Computed values

[PET-OMat-S+D3(BJ) (machine-learned potential)] monoclinic In₃AlGaAs₅ in Cm: formation energy = -0.2 eV per atom
[r2SCAN+rVV10] cubic Sn₃PbTe₄ in Pm3̄m: formation energy = -0.3 eV per atom
[PET-OMAD-S (machine-learned potential)] Y₂C₂IBr, 2D sheet: formation energy = -1.1 eV per atom
[MACE-MPA-0+D3(BJ) (machine-learned potential)] In4Se3S in Cm, sheet, 1 layer: formation energy = -0.5 eV per atom
[DFT-LDA] ZrCl4 in P2/c: formation energy = -2.1 eV per atom; vs measured: formation enthalpy -2.032 eV/atom (single crystal, 298 K)
[DFT-LDA] Bi₆Te₆SeS₂, 2D sheet (remark: doubtful: it includes the strain energy of another functional's geometry): formation energy = -0.2 eV per atom
[r2SCAN meta-GGA] D019 WIr₃ in P6₃/mmc: formation energy = -0.4 eV per atom
[rev-vdW-DF2] Cu2ZnSnSeS3 in P1: formation energy = -0.5 eV per atom
[r2SCAN meta-GGA] monoclinic HfGeO₄ in C2/m (remark: doubtful: it includes the strain energy of another functional's geometry): formation energy = -2.7 eV per atom
[r2SCAN meta-GGA] trigonal KNaTeO₃ in P3: formation energy = -1.6 eV per atom
[PET-OMAD-S (machine-learned potential)] GaSe, 2D sheet: formation energy = -0.5 eV per atom
[DFT (PBEsol)] rhombohedral ScIn₃O₆ in R3: formation energy = -2.1 eV per atom
[PET-MAD-S 1.6+D3(BJ) (machine-learned potential)] monoclinic BiSb₃Se₃Te₃ in Cm: formation energy = -0.3 eV per atom
[DFT (PBEsol)] VSiC2 in P3m1: formation energy = 0.0 eV per atom
[PBE+D3(BJ)] monoclinic HfZrSe₂Te₂ in P2/m: formation energy = -1.1 eV per atom
[DFT (PBEsol)] VCoSi in F-43m (remark: doubtful: it includes the strain energy of another functional's geometry): formation energy = -0.6 eV per atom